crystal  symmetry  functional  result
C24H30Dy2O18P6  P-1  r2SCAN+rVV10 shifted to the HSE06 gap  refractive index at long wavelengths 1.70; electronic permittivity 2.88; refractive index at 589 nm 1.73; birefringence at long wavelengths 0.180; birefringence at 589 nm 0.203; Abbe number 32
monoclinic aluminum niobate  -  DFT-r2SCAN  bulk modulus 193 GPa
KPdPS4  P42/mnm  r2SCAN+rVV10  bulk over shear modulus 2.72; longitudinal sound speed 3.33 km/s; transverse sound speed 1.66 km/s; mean sound speed 1.86 km/s; Debye temperature 184 K; minimum lattice thermal conductivity 0.41 W/(m K)
Ta4Zn5  I4/mmm  DFT-r2SCAN  field gradient Vzz (Ta) -10.4 ×10²¹ V/m²; field gradient's asymmetry (Ta) 0.84; quadrupole coupling size (Ta) 799 MHz; highest NQR line (Ta) 158 MHz
RbVSbI6  P312  r2SCAN+U+rVV10  hole mass (in the ab plane) 8.8 m_e; hole mass (along c) 5.0 m_e
La3AgSiS7  P63  DFT-r2SCAN  electron mass (in the ab plane) 2.0 m_e; electron mass (along c) 0.69 m_e
CrPdAu2  P4/mmm  DFT-r2SCAN  magnetic moment 0.0 μB per atom
CrPd2Pt8  C2/m  DFT-r2SCAN  electrons per atom (filled shells, Cr 3d) 4.8; band centre from the Fermi level (filled shells, Cr 3d) -2.26 eV; electrons per atom (filled shells, Pd 4d) 9.3; band centre from the Fermi level (filled shells, Pd 4d) -2.77 eV; electrons per atom (filled shells, Pt 5d) 8.9; band centre from the Fermi level (filled shells, Pt 5d) -3.45 eV